When trigonal WSi₂C₃ [P3m1] is calculated with SevenNet-l3i5 (machine-learned potential), the formation enthalpy is 0.02 eV per atom.
When orthorhombic HfZrO₃S [Pmm2] is calculated with GW (G0W0 from PBE), the calculated direct band gap is 2.908 eV.